compound & space group & case & method & remark & result \\
\hline
MgSnGe2Sb4 & No. 8 & uniaxial strain ∥ [010]: +3% & MACE-MPA-0 (machine-learned potential) & - & energy relative to the unstrained cell 4.181 meV/atom; uniaxial stress, positive in tension 1.566 GPa \\
MgCdZn2S4 & Pm & - & PET-MAD-S 1.6 (machine-learned potential) & - & lowest optical phonon at the zone centre (negative if imaginary) 57.98 cm⁻¹ \\
Hf2GeSiO8 & C2 & - & PBE & without LO-TO splitting & highest zone-center phonon 1050 cm⁻¹ \\
delafossite ScCuO2 & No. 166 & uniaxial strain ∥ [0001]: +2.4% & PET-OMAD-S (machine-learned potential) & - & energy relative to the unstrained cell 6.625 meV/atom; uniaxial stress, positive in tension 7.102 GPa \\
C & - & atomically thin sheet, under an in-plane biaxial strain of +1.6% & AM05 & - & lowest optical phonon at the zone centre (negative if imaginary) 819.1 cm⁻¹ \\
Fe5Co4Ni & No. 65 & - & EAM (force field) & - & shear modulus (Hill average) 62.75 GPa; Young's modulus (Hill average) 168.2 GPa \\
Na2TaNbO6 & No. 146 & - & PBE & - & electron effective mass 0.73 electron masses \\
Cr3B4 & No. 71 & - & RPBE & - & density of states within about 0.2 eV of the Fermi level 0.666 states/eV per atom \\